First-principles data

We ran DFT-PBEsol on InAl2 (space group C2/m) and found that its B_0 is 59 GPa.

We ran vdW-DF-cx on Hf₂NbCN (space group No. 160) (remark: doubtful: it includes the strain energy of another functional's geometry) and found that its formation energy is -1.22 eV per atom.

We ran DFT-HSE06 on stannite Cu₂CdSiTe₄ and found that its average volume per atom is 28.3 Å³/atom.

When Fe₂Si (space group No. 164) (+1% biaxial strain parallel to (0001), zero out-of-plane strain) is calculated with SevenNet-l3i5 (machine-learned potential) (remark: without LO-TO splitting), the highest optical phonon frequency at Γ is 330 cm⁻¹.